Calculated properties

We ran r2SCAN molecular dynamics on the recoil ejection of H from the surface of Ge(100)-(2×1) with one SH and one H on each dimer, all SH on the same side of the dimer row (4.562 eV H recoil perpendicular to and away from the surface, outermost site, 1 H–S surface bond, cell area 1.28 nm², 0 K, one run) and found that its maximum restoring force on the H atom is 3.24 eV/Å, its hydrogen height increase Δh at peak force is 1.14 Å, its off-normal flight angle at the point of H escape is 60 deg, its lateral KE of the ejected H as it comes clear is 0.60 eV, its kinetic energy in the slab upon escape of the hydrogen atom is 0.05 eV and its displacement of the most displaced slab atom as the hydrogen atom clears the surface is 0.08 Å.